Calculations on an O atom (neighbours Ga at 1.83 Å (which has 4 O), Zn at 2.02 Å (4 O), In at 2.09 Å (5 O); 2.58 Å from the defect) at an O vacancy (charge +2; the missing O was bonded to 2 In, 1 Ga and 1 Zn; nearest metals Zn at 2.2 Å, Ga at 2.3 Å, In at 2.5 Å, In at 2.5 Å and Ga at 3.2 Å) in amorphous phase of In-Ga-Zn-O with 4:1:1 cation stoichiometry with r²SCAN (remark: such values missed their lab check; a learned potential made the glass; includes a lasting rearrangement of the glass) yield a quadrupole coupling C_Q of ¹⁷O of 5.77 MHz and a field-gradient asymmetry η of 0.51.
Calculations on an O atom (bonded to 1 Ga and 2 Zn; to 1 Ga and 3 Zn without the defect; 1.42 Å from the defect) at interstitial H (charge -1; as a hydroxyl; nearest metals Zn at 2.2 Å, Zn at 2.4 Å, Zn at 2.4 Å, Zn at 2.5 Å and Zn at 2.6 Å) in amorphous Ga-Zn-O with Ga:Zn = 1:2 with r²SCAN (remark: such values missed their lab check; a learned potential made the glass; metals trap two of the electrons, and in HSE06 such forms are almost never as stable as charge +1; includes a lasting rearrangement of the glass; the sign means little, as η is near 1) yield a quadrupole coupling C_Q of ¹⁷O of -3.78 MHz and a field-gradient asymmetry η of 0.90.
Calculations on an O atom (bonded to 1 In, 1 Ga and 1 Zn; 3.27 Å from the defect) at an O vacancy (charge +2; the missing O was bonded to 1 In and 2 Ga; nearest metals Ga at 2.1 Å, Ga at 2.3 Å, In at 3.2 Å, In at 3.4 Å and Ga at 3.5 Å) in amorphous phase of In-Ga-Zn-O with 1:2:1 cation stoichiometry with HSE06 on r2SCAN geometries (remark: such values missed their lab check; a learned potential made the glass; the structure isn't a minimum in HSE06; includes a lasting rearrangement of the glass) yield a quadrupole coupling C_Q of ¹⁷O of 4.44 MHz.
With HSE06 on r2SCAN geometries, we obtain for an O atom (bonded to 4 Zn; 2.99 Å from the defect) at an O vacancy holding two H (charge +2; as one H on metal and a hydroxyl; the missing O was bonded to 4 Zn; nearest metals Zn at 1.9 Å, Zn at 2.0 Å, Zn at 2.4 Å, Zn at 2.7 Å and Zn at 3.5 Å) in amorphous Ga-Zn-O with Ga:Zn = 1:5 (remark: such values missed their lab check; a learned potential made the glass) a quadrupole coupling C_Q of ¹⁷O of -1.99 MHz.
With r²SCAN, we obtain for an O atom (bonded to 3 In and 1 Ga; 3.20 Å from the defect) at interstitial H (charge +1; as a hydroxyl; nearest metals In at 2.5 Å, In at 2.5 Å, In at 2.7 Å, Ga at 2.7 Å and Ga at 2.7 Å) in amorphous In-Ga-O with In:Ga = 1:2 (remark: such values missed their lab check; a learned potential made the glass) a quadrupole coupling C_Q of ¹⁷O of -1.71 MHz and a field-gradient asymmetry η of 0.71.
Calculations on an O atom (bonded to 3 Ga; 3.17 Å from the defect) at an O vacancy (charge 0; the missing O was bonded to 2 Ga and 1 Zn; nearest metals Ga at 1.5 Å, Ga at 1.5 Å, Zn at 2.3 Å, Ga at 2.9 Å and Ga at 3.3 Å) in amorphous Ga-Zn-O with Ga:Zn = 2:1 with r²SCAN (remark: such values missed their lab check; a learned potential made the glass; the sign means little, as η is near 1) yield a quadrupole coupling C_Q of ¹⁷O of -4.08 MHz and a field-gradient asymmetry η of 0.95.
Calculations on an O atom (bonded to 1 In, 1 Ga and 1 Zn; 2.52 Å from the defect) at an O vacancy holding one H (charge -1; as H on metal; the missing O was bonded to 2 Ga and 1 Zn; nearest metals Ga at 1.4 Å, Zn at 1.9 Å, Ga at 2.3 Å, Ga at 3.0 Å and Zn at 3.4 Å) in amorphous InGaZnO4 with r²SCAN (remark: such values missed their lab check; a learned potential made the glass; it may ionize in a larger cell; metals trap two of the electrons, and in HSE06 such forms are almost never as stable as charge +1) yield a quadrupole coupling C_Q of ¹⁷O of 4.55 MHz and a field-gradient asymmetry η of 0.33.
With HSE06 on r2SCAN geometries, we obtain for an O atom (bonded to 3 In and 1 Zn; 3.36 Å from the defect) at an O vacancy with one H 2.3 Å away (charge -1; as H on metal; the missing O was bonded to 1 In and 3 Zn; the metals nearest to the vacant site are In at 1.5 Å, Zn at 1.7 Å, Zn at 1.9 Å, Zn at 2.4 Å and Zn at 3.4 Å) in amorphous In-Zn-O with In:Zn = 1:1 (remark: such values missed their lab check; a learned potential made the glass; it may ionize in a larger cell; metals trap two of the electrons, and in HSE06 such forms are almost never as stable as charge +1) a quadrupole coupling C_Q of ¹⁷O of -1.63 MHz.
Calculations on an O atom (bonded to 2 Ga and 1 Zn; 2.88 Å from the defect) at an O vacancy holding two H (charge 0; as two H on metals; the missing O was bonded to 3 Ga; nearest metals Ga at 1.8 Å, Ga at 2.1 Å, Ga at 2.2 Å, Ga at 3.1 Å and Zn at 3.4 Å) in amorphous Ga-Zn-O with Ga:Zn = 5:1 with r²SCAN (remark: such values missed their lab check; a learned potential made the glass) yield a quadrupole coupling C_Q of ¹⁷O of 5.33 MHz and a field-gradient asymmetry η of 0.61.
Calculations on an O atom (bonded to 1 In and 3 Zn; 3.09 Å from the defect) at interstitial H (charge -1; as a hydroxyl; nearest metals Zn at 2.5 Å, Zn at 2.5 Å, Zn at 2.5 Å, Zn at 2.6 Å and Zn at 3.1 Å) in amorphous In-Zn-O with In:Zn = 1:5 with HSE06 on r2SCAN geometries (remark: such values missed their lab check; a learned potential made the glass; it may ionize in a larger cell; metals trap two of the electrons, and in HSE06 such forms are almost never as stable as charge +1) yield a quadrupole coupling C_Q of ¹⁷O of 5.34 MHz.
With r²SCAN, we obtain for an O atom (bonded to 3 In and 1 Ga; 2.74 Å from the defect) at interstitial H (charge -1; as a hydroxyl; nearest metals Ga at 2.3 Å, Ga at 2.4 Å, In at 2.8 Å, In at 3.0 Å and In at 3.1 Å) in amorphous In-Ga oxide (In:Ga = 3:1) (remark: such values missed their lab check; a learned potential made the glass; it may ionize in a larger cell; metals trap two of the electrons, and in HSE06 such forms are almost never as stable as charge +1) a quadrupole coupling C_Q of ¹⁷O of 3.43 MHz and a field-gradient asymmetry η of 0.18.
Calculations on an O atom (bonded to 1 In, 1 Ga and 1 Zn; 2.11 Å from the defect) at interstitial H (charge +1; as a hydroxyl; nearest metals Zn at 2.4 Å, Zn at 2.5 Å, Zn at 2.7 Å, Zn at 2.8 Å and Ga at 3.1 Å) in amorphous phase of In-Ga-Zn-O with 3:1:2 cation stoichiometry with HSE06 on r2SCAN geometries (remark: such values missed their lab check; a learned potential made the glass) yield a quadrupole coupling C_Q of ¹⁷O of 4.59 MHz.
With LAK on r2SCAN geometries, we obtain for an O atom (bonded to 2 In, 1 Ga and 1 Zn at 1.92 to 2.33 Å) in amorphous In-Ga-Zn oxide (In:Ga:Zn = 2:1:3) (defect-free, quenched sample 7) (remark: such values missed their lab check; a learned potential made the glass) a quadrupole coupling C_Q of ¹⁷O of 2.99 MHz.
Calculations on an O atom (bonded to 2 Ga and 1 Zn; 3.61 Å from the defect) at interstitial H (charge +1; as a hydroxyl; nearest metals Zn at 2.2 Å, Zn at 2.5 Å, Ga at 2.7 Å, Zn at 2.7 Å and Ga at 2.8 Å) in amorphous Ga-Zn-O with Ga:Zn = 1:1 with r²SCAN (remark: such values missed their lab check; a learned potential made the glass; includes a lasting rearrangement of the glass) yield a quadrupole coupling C_Q of ¹⁷O of 5.50 MHz and a field-gradient asymmetry η of 0.34.
Calculations on an O atom (bonded to 1 In and 3 Ga; 2.48 Å from the defect) at an O vacancy holding one H (charge -1; as H on metal; the missing O was bonded to 1 In, 1 Ga and 2 Zn; nearest metals Zn at 1.9 Å, Zn at 2.0 Å, Ga at 2.2 Å, In at 2.2 Å and Ga at 3.4 Å) in amorphous phase of In-Ga-Zn-O with 1:4:1 cation stoichiometry with HSE06 on r2SCAN geometries (remark: such values missed their lab check; a learned potential made the glass; metals trap two of the electrons, and in HSE06 such forms are almost never as stable as charge +1; includes a lasting rearrangement of the glass) yield a quadrupole coupling C_Q of ¹⁷O of 4.35 MHz.
With r²SCAN, we obtain for an O atom (bonded to 1 In and 2 Ga; to 2 In and 1 Ga without the defect; 3.46 Å from the defect) at interstitial H (charge -1; as a hydroxyl; nearest metals Ga at 2.4 Å, In at 2.6 Å, Ga at 2.6 Å, Ga at 2.9 Å and In at 3.2 Å) in amorphous In-Ga oxide (In:Ga = 1:5) (remark: such values missed their lab check; a learned potential made the glass; metals trap two of the electrons, and in HSE06 such forms are almost never as stable as charge +1; includes a lasting rearrangement of the glass) a quadrupole coupling C_Q of ¹⁷O of 3.61 MHz and a field-gradient asymmetry η of 0.38.
Calculations on an O atom (bonded to 3 In and 1 Zn; 3.54 Å from the defect) at interstitial H (charge +1; as a hydroxyl; nearest metals Zn at 2.4 Å, In at 2.5 Å, In at 2.6 Å, In at 2.7 Å and In at 3.0 Å) in amorphous phase of In-Ga-Zn-O with 5:1:6 cation stoichiometry with r²SCAN (remark: such values missed their lab check; a learned potential made the glass; the structure isn't a minimum in HSE06) yield a quadrupole coupling C_Q of ¹⁷O of 3.17 MHz and a field-gradient asymmetry η of 0.23.
Calculations on an O atom (neighbours Zn at 2.02 Å (which has 4 O), Zn at 2.08 Å (4 O), In at 2.13 Å (5 O), In at 2.44 Å (6 O), In at 2.45 Å (5 O); 2.45 Å from the defect) at interstitial H (charge -1; as H on metal; nearest metals In at 1.9 Å, In at 1.9 Å, Zn at 2.3 Å, In at 2.7 Å and Ga at 3.3 Å) in amorphous phase of In-Ga-Zn-O with 3:2:1 cation stoichiometry with LAK on r2SCAN geometries (remark: such values missed their lab check; a learned potential made the glass; usually not the lowest form at this charge) yield a quadrupole coupling C_Q of ¹⁷O of -1.23 MHz and a field-gradient asymmetry η of 0.36.
Calculations on an O atom (bonded to 1 In and 2 Ga; 3.55 Å from the defect) at interstitial H (charge -1; as H on metal; nearest metals Ga at 1.7 Å, In at 2.2 Å, Ga at 2.8 Å, Zn at 2.9 Å and In at 3.0 Å) in amorphous phase of In-Ga-Zn-O with 2:3:1 cation stoichiometry with LAK on r2SCAN geometries (remark: such values missed their lab check; a learned potential made the glass; usually not the lowest form at this charge; includes a lasting rearrangement of the glass) yield a quadrupole coupling C_Q of ¹⁷O of 3.35 MHz.
Calculations on an O atom (bonded to 3 In at 2.00 to 2.12 Å) in amorphous In-Zn-O with In:Zn = 5:1 (quenched structure 5, no defects) with LAK on r2SCAN geometries (remark: such values missed their lab check; a learned potential made the glass) yield a quadrupole coupling C_Q of ¹⁷O of 4.90 MHz.
With HSE06 on r2SCAN geometries, we obtain for an O atom (bonded to 1 In and 2 Ga; to 2 In and 2 Ga without the defect; 3.93 Å from the defect) at interstitial H (charge -1; as a hydroxyl; nearest metals Ga at 2.5 Å, In at 2.6 Å, In at 2.7 Å, Ga at 2.8 Å and In at 3.5 Å) in amorphous In-Ga-O with In:Ga = 2:1 (remark: such values missed their lab check; a learned potential made the glass; it may ionize in a larger cell; metals trap two of the electrons, and in HSE06 such forms are almost never as stable as charge +1) a quadrupole coupling C_Q of ¹⁷O of 4.15 MHz.
Calculations on an O atom (bonded to 3 Ga at 1.84 to 1.94 Å) in amorphous Ga2O3 (quenched structure 6, no defects) with r2SCAN with semicore states (remark: such values missed their lab check; a learned potential made the glass) yield a quadrupole coupling C_Q of ¹⁷O of 3.66 MHz.
Calculations on an O atom (bonded to 2 In, 1 Ga and 1 Zn; 2.63 Å from the defect) at an O vacancy holding one H (charge -1; as H on metal; the missing O was bonded to 2 In, 1 Ga and 1 Zn; nearest metals Ga at 1.8 Å, In at 2.1 Å, In at 2.2 Å, Zn at 2.2 Å and In at 3.5 Å) in amorphous phase of In-Ga-Zn-O with 5:1:3 cation stoichiometry with HSE06 on r2SCAN geometries (remark: such values missed their lab check; a learned potential made the glass; it may ionize in a larger cell; metals trap two of the electrons, and in HSE06 such forms are almost never as stable as charge +1) yield a quadrupole coupling C_Q of ¹⁷O of -1.65 MHz.
Calculations on an O atom (bonded to 2 Ga and 2 Zn; 3.73 Å from the defect) at an O vacancy with one H 3.7 Å away (charge -1; as H on metal; the missing O was bonded to 1 Ga and 3 Zn; the metals nearest to the vacant site are Ga at 1.3 Å, Ga at 1.7 Å, Zn at 2.3 Å, Zn at 3.3 Å and Zn at 3.4 Å) in amorphous phase of In-Ga-Zn-O with 1:3:6 cation stoichiometry with r²SCAN (remark: such values missed their lab check; a learned potential made the glass; metals trap two of the electrons, and in HSE06 such forms are almost never as stable as charge +1) yield a quadrupole coupling C_Q of ¹⁷O of 3.07 MHz and a field-gradient asymmetry η of 0.51.